Rh3Bi2S2 (space group R-3m), neutral Rh vacancy, 28-atom cell by r2SCAN-L => density of states within about 0.4 eV of the Fermi level 0.497 states/eV per atom